DFT results

transition-state theory on rev-vdW-DF2//r2SCAN+rVV10 run on clean (0001) facet of Ru, reaction C2H5S* + H2O → C2H6S + OH* at a full inhibitor layer of diethyl sulfide (bound by Et2S → C2H5S* + C2H5*; 2.5 per nm²), A = 1.57 nm², P = 10 Pa (remark: r2SCAN+rVV10 missed its lab check on layers' densities and losses; the loss may only thin the layer; the reference surface relaxed to a lower form) finished: base-10 logarithm of the per-site net rate in s⁻¹ at 150 °C, assuming no competing reactions = -14.8, base-10 logarithm of the per-site net rate in s⁻¹ at 250 °C, assuming no competing reactions = -10.9, base-10 logarithm of the per-site net rate in s⁻¹ at 350 °C, assuming no competing reactions = -8.2, base-10 logarithm of the per-site net rate in s⁻¹ at 450 °C, assuming no competing reactions = -6.3
transition-state theory on rev-vdW-DF2//r2SCAN+rVV10 run on clean (110) facet of Mo, reaction Ta(NtBu)(NMe2)3 → Ta(NtBu)(NMe2)2* + NMe2* (Ta(NtBu)(NMe2)3 = (tert-butylimido)tris(dimethylamido)tantalum) at a full inhibitor layer of (dimethylamino)trimethylsilane (bound by SiMe3(NMe2) → SiC5H14N* + ½ H2; 2.0 per nm²), less one molecule per cell,, A = 1.54 nm², P = 10 Pa (remark: not checked against measurements; the product can fall back, so it assumes a further step that takes 1 s; with estimated vibrations) finished: base-10 logarithm of the per-site net rate in s⁻¹ at 150 °C, assuming no competing reactions = -3.3, base-10 logarithm of the per-site net rate in s⁻¹ at 250 °C, assuming no competing reactions = -2.5, base-10 logarithm of the per-site net rate in s⁻¹ at 350 °C, assuming no competing reactions = -2.5
rev-vdW-DF2//r2SCAN+rVV10 run on a-SiO2 (4.1 OH/nm²), reaction O-H* + Cu(hfac)2 → O-Cu(hfac)* + Hhfac (Cu(hfac)2 = bis(hexafluoroacetylacetonato)copper), 2.90 nm² of surface per supercell (remark: r2SCAN+rVV10 missed its lab check on barriers; one patch of a glass that a learned potential made; the slab has a lower form) finished: ETS − EIS, with the adsorbed state as initial state (IS) = 0.92 eV, apparent barrier (transition state vs. separated reactants) = -0.17 eV
transition-state theory on optB88-vdW//r2SCAN+rVV10 run on NH2/NH-terminated amorphous Si3N4 (4.3 NH2/nm², 4.3 NH/nm²), reaction [C8H17O3P]H* + Ru(EtCp)2 → [C8H17O3P]Ru(EtCp)* + EtCpH (Ru(EtCp)2 = bis(ethylcyclopentadienyl)ruthenium) at a full inhibitor layer of octylphosphonic acid (bound by OctPO3H2 + NH2* → PC8H18O3* + NH3; 4.3 per nm²), A = 1.16 nm², P = 10 Pa (remark: not checked against measurements; from a constrained structure, not a true saddle; its edge-sharing tetrahedra may be unusually reactive; one patch of a glass that a learned potential made; the final products' energy is unknown; the slab has a lower form; with estimated vibrations) finished: base-10 logarithm of the per-site net rate in s⁻¹ at 150 °C, assuming no competing reactions = -84.1, base-10 logarithm of the per-site net rate in s⁻¹ at 250 °C, assuming no competing reactions = -68.3, base-10 logarithm of the per-site net rate in s⁻¹ at 350 °C, assuming no competing reactions = -57.5
r2SCAN+rVV10 run on bare (100) face of TiN, bis(ethylcyclopentadienyl)ruthenium adsorbed on a full inhibitor layer of phenylphosphonic acid (bound by PhPO3H2 → PC6H6O3* + ½ H2; 4.5 per nm²), less one molecule per cell,, 1.78 nm² of surface per supercell (remark: not checked against measurements) finished: molecular adsorption energy (negative if bound) = -0.71 eV
rev-vdW-DF2//r2SCAN+rVV10 run on amorphous HfO2 with 6.7 OH per nm², reaction O-[C3H9Si]* + HfCp(OMe)3 → O-Hf(C5H5)(OMe)2* + [C3H9Si]OMe (HfCp(OMe)3 = (cyclopentadienyl)trimethoxohafnium) at a full inhibitor layer of (dimethylamino)trimethylsilane (bound by SiMe3(NMe2) + H* → SiC3H9* + C2H7N; 2.5 per nm²), 1.19 nm² cell (remark: not checked against measurements; from a constrained structure, not a true saddle; one patch of a glass that a learned potential made) finished: apparent barrier (transition state vs. separated reactants) = 0.56 eV, ETS − EIS, with the adsorbed state as initial state (IS) = 1.29 eV
transition-state theory on r2SCAN+rVV10 run on bare W(110), reaction Mo(C6H6)2 → C12H11Mo* + H* (by C-H scission) at a full inhibitor layer of butanethiol (bound by BuSH → C4H9S* + ½ H2; 6.1 per nm²), 1.48 nm² cell, gas at 10 Pa (remark: not checked against measurements; from a constrained structure, not a true saddle; the inhibitors move aside, over an unknown barrier; with estimated vibrations) finished: Arrhenius activation energy at 250 °C, relative to the adsorbed state = 6.26 eV, log10 of the attempt frequency for reaction from the adsorbed state in s⁻¹ at 250 °C = 11.9, log10 of the rate constant from the adsorbed state in s⁻¹ at 250 °C = -48.3
transition-state theory on optB88-vdW//r2SCAN+rVV10 run on Cl/Si0.5Ge0.5(100)-(2×1) (two Cl per dimer, one on each atom), reaction Si3H8 → SiH(SiH3)2* + H*, A = 1.22 nm², P = 10 Pa (remark: r2SCAN+rVV10 missed its lab check on sticking probabilities; one random arrangement of the alloy; with estimated vibrations) finished: log10 of the rate constant from the adsorbed state in s⁻¹ at 250 °C = -4.0
transition-state theory on optB88-vdW//r2SCAN+rVV10 run on clean (111) facet of Cu, tetrakis(dimethylamido)hafnium adsorbed on a full inhibitor layer of isopropanol (bound by iPrOH → C3H7O* + ½ H2; 3.4 per nm²), less one molecule per cell,, 1.48 nm² of surface per supercell (remark: not checked against measurements; with estimated vibrations) finished: kB T² d ln k_des/dT for molecular desorption at 250 °C = 1.02 eV, log10 of the rate coefficient for molecular desorption in s⁻¹ at 150 °C = 6.9, log10 of the rate coefficient for molecular desorption in s⁻¹ at 250 °C = 9.3, log10 of the rate coefficient for molecular desorption in s⁻¹ at 350 °C = 10.8
transition-state theory on optB88-vdW//r2SCAN+rVV10 run on amorphous RuO2 film on Ru(0001) bearing 3.8 OH/nm² (model of the native oxide on Ru), (cyclopentadienyl)trimethoxohafnium adsorbed, A = 1.57 nm², P = 10 Pa (remark: not checked against measurements; includes a change of the surface's moments; includes a rearrangement of the surface; its electronic state is in doubt; one patch of a glass that a learned potential made) finished: log10(θ) at adsorption-desorption equilibrium for the intact molecule, 250 °C, reactions ignored = 0.0
transition-state theory on HSE06-D3(BJ)//r2SCAN+rVV10 run on H-capped germanium (100)-(2×1) surface, one H on each atom of the dimers, reaction Ge-H* + MoCl5 → Ge-MoCl4* + HCl, A = 1.28 nm², P = 10 Pa (remark: r2SCAN+rVV10 missed its lab check on sticking probabilities) finished: log10 of the backward rate constant (s⁻¹) at 250 °C = 6.4, log10 of the reaction probability at 250 °C = 0.0
transition-state theory on optB88-vdW//r2SCAN+rVV10 run on clean (111) facet of Pt, MoO2Cl2 adsorbed on a full inhibitor layer of pyridine (bound by pyridine → C5H4N* + ½ H2; 4.2 per nm²), 1.67 nm² of surface per supercell (remark: not checked against measurements; the adsorbed precursor is ionized, so this holds only at about one per cell; with estimated vibrations) finished: kB T² d ln k_des/dT for molecular desorption at 400 °C = 0.90 eV, log10 of the rate coefficient for molecular desorption in s⁻¹ at 250 °C = 7.7, log10 of the rate coefficient for molecular desorption in s⁻¹ at 400 °C = 9.7, log10 of the rate coefficient for molecular desorption in s⁻¹ at 550 °C = 10.9
optB88-vdW//r2SCAN+rVV10 run on amorphous MoO3 with 4.1 OH per nm² (a model of molybdenum's native oxide), carrying the product of Ru(chd)(CO)3 → Ru(chd)(CO)2* + CO, reaction Ru(chd)(CO)2* + H2 → RuH(chd)(CO)2* + H* (with that H on an atom that held the fragment), 1.46 nm² of surface per supercell (remark: not checked against measurements; a spin crossing wasn't calculated; one patch of a glass that a learned potential made; the precursor's own reaction is doubtful) finished: ETS − EIS, with the adsorbed state as initial state (IS) = 0.92 eV, apparent barrier (transition state vs. separated reactants) = 0.83 eV
transition-state theory on optB88-vdW//r2SCAN+rVV10 run on bare (110) face of NiAl, reaction Ru(EtCp)2 → C14H17Ru* + H* (by C-H scission; Ru(EtCp)2 = bis(ethylcyclopentadienyl)ruthenium) at a full inhibitor layer of butanethiol (bound by BuSH → C4H9S* + ½ H2; 6.5 per nm²), A = 0.92 nm², P = 10 Pa (remark: not checked against measurements; a surface atom is drawn up, over an unknown barrier; an inhibitor lifts off the surface, over an unknown barrier; crowded by its periodic images; from a constrained structure, not a true saddle; includes a rearrangement of the surface; its electronic state is in doubt; the final products' energy is unknown; with estimated vibrations) finished: base-10 logarithm of the per-site net rate in s⁻¹ at 150 °C, assuming no competing reactions = -25.9, base-10 logarithm of the per-site net rate in s⁻¹ at 250 °C, assuming no competing reactions = -21.0, base-10 logarithm of the per-site net rate in s⁻¹ at 350 °C, assuming no competing reactions = -17.7
transition-state theory on r2SCAN+rVV10 run on AlN(0001) (3 NH2 + 1 NH3 on every four surface Al atoms) with the surface product of N-H* + MoO2Br2 → N-MoO2Br* + HBr, reaction MoO2Br* + H2 → MoHOBr(OH)*, A = 1.00 nm², P = 10 Pa (remark: not checked against measurements; the adsorbed and transition states count from slightly different forms of the surface; the polar slab has an unscreened field; the precursor's own reaction is doubtful; the reference surface relaxed to a lower form; with estimated vibrations) finished: log10 of the attempt frequency for reaction from the adsorbed state in s⁻¹ at 250 °C = 11.6, log10 of the rate constant from the adsorbed state in s⁻¹ at 250 °C = -2.8
optB88-vdW//r2SCAN+rVV10 run on wurtzite-type CoO(0001) surface with a bridging OH coverage of 5.7 nm⁻² (model of the native oxide of Co), reaction Ru(cymene)(chd) → C16H21Ru* + H* (by C-H scission, and then H2O leaves to the gas, taking the surface's OH with it; Ru(cymene)(chd) = (1,3-cyclohexadiene)(p-cymene)ruthenium), 1.40 nm² of surface per supercell (remark: not checked against measurements; this method nearly closes the oxide's gap) finished: reaction energy from the separated reactants to the adsorbed products = -0.66 eV, reaction energy from the separated reactants to the separated products = 0.31 eV, desorption energy of the gaseous by-product = 0.96 eV